{"formula": "Co2AlPb2", "sg": "P-3m1", "case": "(10-10) surface, 6.9 Å film", "xc": "RPBE", "density of states within about 0.2 eV of the Fermi level [states/eV per atom]": 0.981}
{"formula": "L10 NiPt", "sg": "#123", "xc": "DFT (PBE)", "density of states within about 0.2 eV of the Fermi level [states/eV per atom]": 1.975}
{"formula": "C2ScV", "sg": "#166", "case": "(11-20) slab, 9.2 Å thick layer", "xc": "DFT (PBE)", "density of states within about 0.2 eV of the Fermi level [states/eV per atom]": 0.274}
{"formula": "ordered W0.5Mo0.5O3", "sg": "#31", "case": "isolated sheet, layer count 2", "xc": "DFT (r2SCAN)", "hole mass (harmonic mean over directions) [m_e]": 1.166}
{"formula": "Co2MnTi", "sg": "#225", "case": "(1 1 0) slab, 8.0 Å thick layer", "xc": "revPBE", "remark": "doubtful: it includes the strain energy of another functional's geometry", "surface energy [J/m2]": 2.21}
{"formula": "boron nitride", "sg": "#216", "case": "Si_N, 1 out of 27", "xc": "hybrid DFT (HSE06)", "remark": "doubtful", "net spin moment of the cell [μB]": 1}
{"formula": "ordered NbAs1.5P0.5", "sg": "#8", "case": "(0 1 0) slab, 6.7 Å thick layer", "xc": "DFT (r2SCAN)", "mean distance to the nearest neighbour [Å]": 2.514, "distance between the film's outermost nuclei [Å]": 5.257, "shortest distance between two atoms [Å]": 2.445}
{"formula": "silicon dioxide", "sg": "#155", "xc": "DFT (PBE)", "lattice constant a [Å]": 8.044, "lattice constant c [Å]": 7.901}
{"formula": "AuGeLu", "sg": "#186", "case": "(11-20) slab, 4.3 Å thick layer", "xc": "DFT (LDA)", "mean distance to the nearest neighbour [Å]": 2.712, "distance between the film's outermost nuclei [Å]": 2.587, "shortest distance between two atoms [Å]": 2.654}
{"formula": "WMoS2Se2", "sg": "P3m1", "case": "Sc substituting for W (site 2 of 2), 1 in 8", "xc": "r2SCAN+D3(BJ)", "lattice constant a [Å]": 3.258, "lattice constant c [Å]": 25.24, "mean distance from the doped site to its 6 nearest neighbours [Å]": 2.535, "change in volume per atom [%]": 0.878}
{"formula": "zirconium mononitride", "sg": "#63", "case": "C_N, 6.25% C doping, -1.5% biaxial strain in the (11-20) plane", "xc": "DFT (PBEsol)", "density of states within about 0.4 eV of the Fermi level [states/eV per atom]": 0.249}
{"formula": "LaY", "sg": "#194", "case": "(10-10) slab, 6.4 Å thick layer", "xc": "PET-OMAD-S (machine-learned potential)", "surface energy [J/m2]": 0.60}